Simulation summary

We ran rev-vdW-DF2 with HSE06 band edges on bromine substituting for selenium in rock-salt PbSe (chemical potentials referenced to the elemental phases) (remark: not checked against measurements) and found that its formation energy with Fermi level in mid gap is -0.29 eV and its most stable charge with Fermi level in mid gap is 1 e.
When iodine substituting for antimony in ordered Ga₀.₅Al₀.₅Sb (P4̄m2) (atomically ordered alloy, each species in equilibrium with its pure elemental phase) is calculated with r2SCAN+rVV10 with HSE06 band edges (remark: not checked against measurements), the formation energy with Fermi level in mid gap is 1.23 eV and the most stable charge with Fermi level in mid gap is 2 e.
We ran r2SCAN with HSE06 band edges on a gold interstitial defect in normal spinel MgAl₂O₄ (chemical potentials referenced to the elemental phases) (remark: a lower state may be missing; not checked against measurements) and found that its formation energy with Fermi level in mid gap is 7.62 eV and its most stable charge with Fermi level in mid gap is 1 e.
We ran HSE06 on gold substituting for cadmium in wurtzite CdSe (P6₃mc) (chemical potentials referenced to the elemental phases) (remark: not checked against measurements) and found that its formation energy with Fermi level in mid gap is 2.46 eV, its most stable charge with Fermi level in mid gap is -1 e, its formation energy with Fermi level at valence band top (charge 0) is 2.56 eV and its formation energy with Fermi level at valence band top (charge -1) is 3.25 eV.
We ran HSE06 on I on As's site in Al4Sb3As (P-43m) (an ordered alloy, with the pure elements as reservoirs) (remark: not checked against measurements) and found that its formation energy with Fermi level in mid gap is 1.81 eV, its most stable charge with Fermi level in mid gap is 2 e, its formation energy with Fermi level at valence band top (charge +2) is 0.39 eV, its formation energy with Fermi level at valence band top (charge +1) is 1.55 eV and its formation energy with Fermi level at valence band top (charge 0) is 2.79 eV.
When barium substituting for aluminum in ordered AlSb₀.₁₂₅As₀.₈₇₅ (F4̄3m) (ordered alloy, 16e, As×4 at 2.48 Å on average, atoms exchanged with elemental reservoirs) is calculated with HSE06 (remark: not checked against measurements), the formation energy with Fermi level in mid gap is 1.52 eV, the most stable charge with Fermi level in mid gap is -1 e, the formation energy with Fermi level at valence band top (charge 0) is 1.66 eV and the formation energy with Fermi level at valence band top (charge -1) is 2.35 eV.
When cadmium substituting for bismuth in BiSbTe₃ (P2/m) (atomically ordered alloy, each species in equilibrium with its pure elemental phase) is calculated with rev-vdW-DF2 with HSE06 band edges (remark: an unsure finite-size correction; not checked against measurements), the formation energy with Fermi level in mid gap is -0.11 eV and the most stable charge with Fermi level in mid gap is -1 e.
We ran rev-vdW-DF2 with HSE06 band edges on vanadium (V, which isn't a vacancy) on Ga's site in Ga3AlP4 (P-43m) (an ordered alloy, with the pure elements as reservoirs) (remark: not checked against measurements) and found that its formation energy with Fermi level in mid gap is 1.22 eV and its most stable charge with Fermi level in mid gap is 0.00 e.
When zinc substituting for gallium in luzonite Ga₀.₇₅Al₀.₂₅As (P4̄3m) (atomically ordered alloy, each species in equilibrium with its pure elemental phase) is calculated with r2SCAN with HSE06 band edges (remark: not checked against measurements), the formation energy with Fermi level in mid gap is 0.30 eV and the most stable charge with Fermi level in mid gap is -1 e.
We ran rev-vdW-DF2 with HSE06 band edges on a lithium interstitial defect in hexagonal MoTe₂ (chemical potentials referenced to the elemental phases) (remark: a lower state may be missing; not checked against measurements) and found that its formation energy with Fermi level in mid gap is -0.58 eV and its most stable charge with Fermi level in mid gap is 1 e.
When strontium substituting for indium in ordered In₀.₂₅Al₀.₇₅As (P4̄3m) (atomically ordered alloy, each species in equilibrium with its pure elemental phase) is calculated with r2SCAN with HSE06 band edges (remark: not checked against measurements), the formation energy with Fermi level in mid gap is 0.51 eV and the most stable charge with Fermi level in mid gap is -1 e.
We ran r2SCAN with HSE06 band edges on beryllium substituting for hafnium in ordered Hf₀.₅Zr₀.₅O₂ (P1̄) (atomically ordered alloy, each species in equilibrium with its pure elemental phase) (remark: not checked against measurements) and found that its formation energy with Fermi level in mid gap is 5.92 eV and its most stable charge with Fermi level in mid gap is -2 e.
When lanthanum substituting for indium in ordered In₀.₅Al₀.₅P (P4̄m2) (chemical potentials referenced to the elemental phases) is calculated with HSE06 (remark: a hybrid suits this metal reservoir poorly; not checked against measurements), the formation energy with Fermi level in mid gap is -0.67 eV, the most stable charge with Fermi level in mid gap is 0.00 e and the formation energy with Fermi level at valence band top (charge 0) is -0.67 eV.
When a silver interstitial defect in ferroelectric LiTaO₃ (R3c) (chemical potentials referenced to the elemental phases) is calculated with rev-vdW-DF2 with HSE06 band edges (remark: a lower state may be missing; the guest may have taken a host atom's site; not checked against measurements), the formation energy with Fermi level in mid gap is 2.23 eV and the most stable charge with Fermi level in mid gap is 1 e.
We ran rev-vdW-DF2 with HSE06 band edges on cadmium substituting for lead in galena (PbS) (chemical potentials referenced to the elemental phases) (remark: not checked against measurements) and found that its formation energy with Fermi level in mid gap is 0.16 eV and its most stable charge with Fermi level in mid gap is 0.00 e.
When a potassium interstitial defect in ordered Ga₀.₁₂₅Al₀.₈₇₅N (Cm) (atomically ordered alloy, each species in equilibrium with its pure elemental phase) is calculated with r2SCAN with HSE06 band edges (remark: a lower state may be missing; not checked against measurements), the formation energy with Fermi level in mid gap is 8.15 eV and the most stable charge with Fermi level in mid gap is 1 e.
We ran rev-vdW-DF2 with HSE06 band edges on Ca on In's site in In3AlAs4 (P-43m) (an ordered alloy, with the pure elements as reservoirs) (remark: not checked against measurements) and found that its formation energy with Fermi level in mid gap is -0.26 eV and its most stable charge with Fermi level in mid gap is -1 e.
We ran rev-vdW-DF2 with HSE06 band edges on strontium substituting for zinc in ordered ZnSe₀.₂₅S₀.₇₅ (P4̄3m) (atomically ordered alloy, each species in equilibrium with its pure elemental phase) (remark: not converged with the cell's size; not checked against measurements) and found that its formation energy with Fermi level in mid gap is -1.00 eV and its most stable charge with Fermi level in mid gap is 0.00 e.
When gadolinium substituting for titanium in rhombohedral BaTiO₃ (R3m) (chemical potentials referenced to the elemental phases) is calculated with HSE06 (remark: a hybrid suits this metal reservoir poorly; the guest's 4f shell is frozen; not checked against measurements), the formation energy with Fermi level in mid gap is 1.33 eV, the most stable charge with Fermi level in mid gap is -1 e, the formation energy with Fermi level at valence band top (charge +1) is 1.84 eV and the formation energy with Fermi level at valence band top (charge -1) is 3.41 eV.
When Te on S's site in wurtzite CdS (P63mc) (with the pure elements as reservoirs) is calculated with r2SCAN+rVV10 with HSE06 band edges (remark: not checked against measurements), the formation energy with Fermi level in mid gap is 0.79 eV and the most stable charge with Fermi level in mid gap is 0.00 e.
We ran rev-vdW-DF2 with HSE06 band edges on interstitial Ar in InAl3P4 (P-43m) (an ordered alloy, with the pure elements as reservoirs) (remark: a lower state may be missing; not checked against measurements) and found that its formation energy with Fermi level in mid gap is 4.69 eV and its most stable charge with Fermi level in mid gap is 0.00 e.
When rhenium substituting for niobium in B-Nb₂O₅ (C2/c) (chemical potentials referenced to the elemental phases) is calculated with r2SCAN with HSE06 band edges (remark: not checked against measurements), the formation energy with Fermi level in mid gap is 3.27 eV and the most stable charge with Fermi level in mid gap is 2 e.
When calcium substituting for magnesium in ordered Mg₀.₅Zn₀.₅Se (P4̄m2) (atomically ordered alloy, each species in equilibrium with its pure elemental phase) is calculated with r2SCAN+rVV10 with HSE06 band edges (remark: not checked against measurements), the formation energy with Fermi level in mid gap is -0.62 eV and the most stable charge with Fermi level in mid gap is 0.00 e.
When calcium substituting for beryllium in wurtzite BeO (chemical potentials referenced to the elemental phases) is calculated with r2SCAN with HSE06 band edges (remark: not converged with the cell's size; not checked against measurements), the formation energy with Fermi level in mid gap is 3.39 eV and the most stable charge with Fermi level in mid gap is 0.00 e.